Calculated properties

Task: estimate the DLPNO-CCSD(T)/CBS//B3LYP-D4 plus ωB97M-V/SMD solvation result for Si–N bond rupture upon HF attack on the silicon nitride model compound SiF3-NHSiH3 in aqueous media (1 extra explicit H2O, 1 M etchant, associative mechanism) (remark: this method missed its lab check; rough, as its top isn't a saddle; ωB97M-V's Si-N barriers are far below those from measured etch rates).
Answer: Gibbs free energy of activation ΔG‡ at 25 °C for the greatest climb from the reactants or any previously reached minimum 56.3 kJ/mol and log10 of the per-bond transition state theory rate in s⁻¹ at 25 °C in 1 M etchant 2.9

Task: estimate the PBE0-D3(BJ)/SMD//B3LYP-D4 result for aqueous-phase silicon–nitrogen bond hydrolysis assisted by H3PO4 in silicon nitride modeled as the Si(NHSiH3)2(NH2)-NH2 cluster (with 3 extra explicit water molecules and 1 M etchant, via an associative route) (remark: this method missed its lab check; another of the molecules may react from a side branch more easily; ωB97M-V's Si-N barriers are far below those from measured etch rates).
Answer: Gibbs free energy of activation ΔG‡ at 25 °C for the greatest climb from the reactants or any previously reached minimum 51.2 kJ/mol and log10 of the per-bond transition state theory rate in s⁻¹ at 25 °C in 1 M etchant 3.8

Task: estimate the ωB97M-V/SMD//B3LYP-D4 result for the aqueous cleavage of the Si-O bond of Si(OH)3-OH by water (helped by ethylenediamine) (with 3 extra explicit water molecules and 1 M etchant, via an associative route other than the lowest route identified) (remark: this method missed its lab check).
Answer: Gibbs free energy of activation ΔG‡ at 25 °C for the greatest climb from the reactants or any previously reached minimum 52.1 kJ/mol

Task: estimate the DLPNO-CCSD(T)/CBS//B3LYP-D4 plus ωB97M-V/SMD solvation result for aqueous Si-Cl hydrolysis on post-halogen-etch Si (Si(SiH3)3-Cl cluster) with H3O⁺ as the acid (etchant at 1 mol/L, no additional explicit waters, direct adduct-free path) (remark: this method missed its lab check; with so few waters the barrier may be far off).
Answer: Gibbs free energy of activation ΔG‡ at 25 °C for the greatest climb from the reactants or any previously reached minimum 202.0 kJ/mol and log10 of the per-bond transition state theory rate in s⁻¹ at 25 °C in 1 M etchant -22.6

Q: What does LC-ωPBE-D3(BJ)/SMD//B3LYP-D4 give for aqueous-phase rupture of the Si–Ge linkage in SiH3-GeH3, a cluster mimicking SiGe, by HF2⁻ in the presence of NH4⁺ (microsolvated by 3 additional H2O, c(preassociated etchant) = 1 mol/L, associative path) (remark: this method missed its lab check; rough, as its top isn't a saddle; ωB97M-V's barriers for Ge and SiGe are far above those from measured etch rates)?
A: The Gibbs free energy of activation ΔG‡ at 25 °C for the greatest climb from the reactants or any previously reached minimum is 102.7 kJ/mol and the lg(k/s⁻¹) per bond from Eyring theory at 25 °C and c(preassociated etchant) = 1 mol/L is -5.2.

Task: estimate the LC-ωPBE-D3(BJ)/SMD//B3LYP-D4 result for the wet-etch step in which aqueous H3O⁺ cleaves the Si-Si bond of the Si cluster model SiF3-SiH3 by acid hydrolysis (with 3 extra explicit water molecules and 1 M etchant, via an associative route) (remark: this method missed its lab check; probably too high, as the hydronium must stay beside the bond).
Answer: Gibbs free energy of activation ΔG‡ at 25 °C for the greatest climb from the reactants or any previously reached minimum 184.6 kJ/mol and log10 of the per-bond transition state theory rate in s⁻¹ at 25 °C in 1 M etchant -19.5

Q: What does r2SCAN-D4/SMD//B3LYP-D4 give for the rupture of the Si–N linkage of Si(OH)F2–NHSiH3 (a molecular model of silicon nitride) by H3PO4 and H3O⁺ acting together in water (microsolvated by 3 additional H2O, c(preassociated etchant) = 1 mol/L, associative path) (remark: this method missed its lab check; ωB97M-V's Si-N barriers are far below those from measured etch rates)?
A: The Gibbs free energy of activation ΔG‡ at 25 °C for the greatest climb from the reactants or any previously reached minimum is 51.4 kJ/mol and the lg(k/s⁻¹) per bond from Eyring theory at 25 °C and c(preassociated etchant) = 1 mol/L is 3.8.

Q: What does ωB97M-V/SMD//B3LYP-D4 give for the aqueous cleavage of the Ge-O bond of Ge(GeH3)3-OGeH3 (a cluster model of germanium's native oxide) by F⁻ (with 3 extra explicit water molecules and 1 M etchant, via an associative route) (remark: this method missed its lab check; rough, as its top isn't a saddle)?
A: The Gibbs free energy of activation ΔG‡ at 25 °C for the greatest climb from the reactants or any previously reached minimum is 84.2 kJ/mol, the log10 of the per-bond transition state theory rate in s⁻¹ at 25 °C in 1 M etchant is -2.0 and the dilute-limit log k at 25 °C (k = second-order Eyring rate constant per bond in M⁻¹ s⁻¹) is -2.0.

Task: estimate the r2SCAN-D4/SMD//B3LYP-D4 result for rupture of the Si-O bond between Si(OH)3 and OAl(OH)3 in the monoanionic Al silicate cluster by HF in water (with 3 extra explicit water molecules and 1 M etchant, via an associative route other than the lowest route identified) (remark: this method missed its lab check; the metal has fewer neighbors than in many solids, so may react far more easily than its film; the metal may hold too few waters; forms with a further bridge, which can be much lower, were left out).
Answer: Gibbs free energy of activation ΔG‡ at 25 °C for the greatest climb from the reactants or any previously reached minimum 60.9 kJ/mol

Task: estimate the PBE0-D3(BJ)/SMD//B3LYP-D4 result for the aqueous cleavage of the Si-C bond of SiF3-CH=CH2 (a cluster model of a low-k film, as made or after a plasma) by water (in neat water with 3 additional explicit waters, associative route) (remark: this method missed its lab check).
Answer: Gibbs free energy of activation ΔG‡ at 25 °C for the greatest climb from the reactants or any previously reached minimum 109.2 kJ/mol and log10 of the pseudo-first-order Eyring rate constant per bond in s⁻¹ at 25 °C in pure water -6.3

Task: estimate the DLPNO-CCSD(T)/CBS//B3LYP-D4 plus ωB97M-V/SMD solvation result for aqueous-phase scission of the aluminum–nitrogen bond in Al(OH)2(H2O)-NH2 (a molecular model for AlN) by HF (3 added explicit waters, c(etchant) = 1 mol/L, via initial addition of the new group to the metal) (remark: this method missed its lab check; the metal has fewer neighbors than in many solids, so may react far more easily than its film; the metal may hold too few waters; ωB97M-V's barriers on metals are below measured ones).
Answer: Gibbs free energy of activation ΔG‡ at 25 °C for the greatest climb from the reactants or any previously reached minimum 34.9 kJ/mol and log10 of the per-bond transition state theory rate in s⁻¹ at 25 °C in 1 M etchant 6.7

Task: estimate the ωB97M-V/C-PCM//B3LYP-D4 result for the attack of NH3 on Sn(CH3)(OH)2-OSn(OH)2CH3 (a cluster representing a tin-oxo resist) that breaks the Sn–O bond in water (3 added explicit waters, c(etchant) = 1 mol/L, via initial addition of the new group to the metal) (remark: this method missed its lab check; the metal has fewer neighbors than in many solids, so may react far more easily than its film; the metal may hold too few waters; ωB97M-V's barriers on metals are below measured ones; forms with a further bridge, which can be much lower, were left out).
Answer: Gibbs free energy of activation ΔG‡ at 25 °C for the greatest climb from the reactants or any previously reached minimum 26.1 kJ/mol and log10 of the per-bond transition state theory rate in s⁻¹ at 25 °C in 1 M etchant 8.2

Task: estimate the LC-ωPBE-D3(BJ)/SMD//B3LYP-D4 result for the aqueous oxidation of the Si-H bond of Si(CH3)3-H (a cluster model of hydrogen-rich SiC or SiCO) by HO2⁻ (with 3 extra water molecules treated explicitly, 1 mol L⁻¹ etchant, oxidation via a multistep mechanism) (remark: this method missed its lab check).
Answer: Gibbs free energy of activation ΔG‡ at 25 °C for the greatest climb from the reactants or any previously reached minimum 135.8 kJ/mol and log10 of the per-bond transition state theory rate in s⁻¹ at 25 °C in 1 M etchant -11.0

Task: estimate the r2SCAN-D4/SMD//B3LYP-D4 result for the aqueous reaction Ti(OH)3-OSi(OH)3 + H3PO4 (Ti–O cleavage, Ti silicate cluster model) (+3 explicit H₂O, c(etchant) = 1 mol/L, metal first coordinates the entering group, alternative to the most favorable path found) (remark: this method missed its lab check; the metal has fewer neighbors than in many solids, so may react far more easily than its film; the metal may hold too few waters; ωB97M-V's barriers on metals are below measured ones; forms with a further bridge, which can be much lower, were left out).
Answer: Gibbs free energy of activation ΔG‡ at 25 °C for the greatest climb from the reactants or any previously reached minimum 48.0 kJ/mol

Q: What does PBE0-D3(BJ)/SMD//B3LYP-D4 give for NH3-assisted hydrolysis of the Si–N bond in the SiCN cluster model Si(CH2SiH3)(OH)2-NHSiH3 in aqueous solution (with 3 extra explicit water molecules and 1 M etchant, via an associative route other than the lowest route identified) (remark: this method missed its lab check; ωB97M-V's Si-N barriers are far below those from measured etch rates)?
A: The Gibbs free energy of activation ΔG‡ at 25 °C for the greatest climb from the reactants or any previously reached minimum is 85.9 kJ/mol.

Q: What does ωB97M-V/C-PCM//B3LYP-D4 give for the aqueous oxidation of the Si-Sb bond of Si(OH)3-SbH2 (a cluster model of antimony-doped silicon) by H2O2 (3 further explicit waters, etchant at 1 mol/L, an alternative to the lowest path found, multistep oxidation) (remark: this method missed its lab check; rough, as a constrained structure stands in for a saddle; probably too high, as this functional overestimates saddles with a long O-O bond)?
A: The Gibbs free energy of activation ΔG‡ at 25 °C for the greatest climb from the reactants or any previously reached minimum is 119.7 kJ/mol.

Task: estimate the ωB97M-V/C-PCM//B3LYP-D4 result for the aqueous cleavage of the Si-O bond of Si(CH3)(OH)2-OSiH3 (a cluster model of a low-k organosilicate) by HF (6 further explicit waters, etchant at 1 mol/L, an alternative to the lowest path found, associative path) (remark: this method missed its lab check).
Answer: Gibbs free energy of activation ΔG‡ at 25 °C for the greatest climb from the reactants or any previously reached minimum 68.0 kJ/mol

Task: estimate the ωB97M-V/SMD//B3LYP-D4 result for aqueous-phase scission of the cadmium–tellurium bond in Cd(OH)(H2O)2-TeH (a molecular model for CdTe) by H3PO4 (3 added explicit waters, c(etchant) = 1 mol/L, via initial addition of the new group to the metal) (remark: this method missed its lab check; the metal has fewer neighbors than in many solids, so may react far more easily than its film; the metal may hold too few waters; ωB97M-V's barriers on metals are below measured ones).
Answer: Gibbs free energy of activation ΔG‡ at 25 °C for the greatest climb from the reactants or any previously reached minimum 51.9 kJ/mol and log10 of the per-bond transition state theory rate in s⁻¹ at 25 °C in 1 M etchant 3.7